Calculated properties

## HCN on Al/Ru-terminated RuAl(110)
rev-vdW-DF2 results
change in zero-point energy upon adsorption: 0.06 eV
net atoms-in-molecules (AIM) charge of the adsorbate: -1.34 e
adsorption-induced work function change at a coverage of one adsorbate per 1.01 nm²: -0.14 eV
highest adsorbate normal-mode frequency (harmonic approximation): 3004 cm-1

## AlCl adsorbed on Al/Cu-terminated θ-CuAl$_2$ (101) slab
rev-vdW-DF2 results
change in zero-point energy upon adsorption: 0.04 eV
net atoms-in-molecules (AIM) charge of the adsorbate: 0.19 e
adsorption-induced work function change at a coverage of one adsorbate per 1.41 nm²: 0.40 eV
highest adsorbate normal-mode frequency (harmonic approximation): 482 cm-1

## Al(N(CH3)2)2I adsorbed on Al/Cu-terminated η2-CuAl(001) (axes b < c < a)
rev-vdW-DF2 results
change in zero-point energy upon adsorption: 0.06 eV
adsorption-induced work function change at a coverage of one adsorbate per 1.23 nm²: 0.19 eV
highest adsorbate normal-mode frequency (harmonic approximation): 3017 cm-1

## SiH$_3$F on Si-terminated HfSi(210) (b < c < a setting)
rev-vdW-DF2 results
change in zero-point energy upon adsorption: 0.03 eV
net atoms-in-molecules (AIM) charge of the adsorbate: -0.65 e
adsorption-induced work function change at a coverage of one adsorbate per 1.07 nm²: 0.42 eV
highest adsorbate normal-mode frequency (harmonic approximation): 2148 cm-1